r2SCAN run on hexagonal ScAuO2 in #194 (remark: without LO-TO splitting) finished: maximum zone-center phonon frequency (no LO-TO splitting) = 695 cm^-1
BEEF-vdW run on LuScHf2Ge8 in Cm finished: E_form = -0.5 eV per atom